First-principles data

- Lu₃AlO₆ (space group Cmc2₁), (100) in-plane biaxial strain of +3.6%: HSE longest distance from Lu to its first shell of neighbours 2.580 Å, strain normal to the (100) plane -1.781 %